Simulation summary

InGaZnO4 (amorphous, quench rate = 270 K/ps), O atom (bonded to 2 In and 1 Ga; 3.07 Å from the defect) at interstitial H (charge +1; as a hydroxyl; nearest metals Zn at 2.6 Å, In at 2.6 Å, In at 2.7 Å, Ga at 3.4 Å and Ga at 3.4 Å) by HSE06 on r2SCAN geometries (remark: such values missed their lab check; a learned potential made the glass) => quadrupole coupling C_Q of ¹⁷O 5.78 MHz
amorphous In-Zn mixed oxide with a molar In-to-Zn ratio of 1:3, O atom (bonded to 2 In and 1 Zn at 1.94 to 2.16 Å), quenched, defect-free, sample ID 2 by HSE06 on r2SCAN geometries (remark: such values missed their lab check; a learned potential made the glass) => quadrupole coupling C_Q of ¹⁷O 4.72 MHz
amorphous In-Zn mixed oxide with a molar In-to-Zn ratio of 5:1, O atom (bonded to 3 In; to 4 In without the defect; 2.77 Å from the defect) at interstitial H (charge -1; as a hydroxyl; nearest metals In at 2.4 Å, In at 2.6 Å, In at 2.6 Å, In at 2.9 Å and In at 3.0 Å) by HSE06 on r2SCAN geometries (remark: such values missed their lab check; a learned potential made the glass; it may ionize in a larger cell; metals trap two of the electrons, and in HSE06 such forms are almost never as stable as charge +1; includes a lasting rearrangement of the glass; the sign means little, as η is near 1) => quadrupole coupling C_Q of ¹⁷O 4.64 MHz
amorphous indium gallium zinc oxide with an atomic ratio of In:Ga:Zn = 2:1:1, O atom (bonded to 3 In; 2.88 Å from the defect) at an O vacancy (charge +2; the missing O was bonded to 3 In and 1 Zn; nearest metals In at 2.4 Å, Zn at 2.5 Å, In at 2.6 Å, In at 2.6 Å and In at 3.4 Å) by LAK on r2SCAN geometries (remark: such values missed their lab check; a learned potential made the glass) => quadrupole coupling C_Q of ¹⁷O 6.06 MHz